Simulation summary

DFT (LDA) predicts that Ta3Sn2PbSe6 (space group P-62m) (remark: doubtful: it includes the strain energy of another functional's geometry) has an energy of mixing from TaSnSe2 and TaPbSe2 in the P-6m2 structure of 2.234 meV/atom.
DFT-r2SCAN predicts that Rh5Sn (space group Cmmm) has a density of 11.98 g/cm³, a mean distance to the nearest neighbour of 2.695 Å, a lattice constant a of 3.873 Å, a lattice constant b of 11.64 Å, a lattice constant c of 3.893 Å and a mean distance from the Sn site to its 12 nearest neighbours of 2.768 Å.